compound; space group; method; volume [Å³/atom]
PuGa; Pm-3m; PBEsol; 21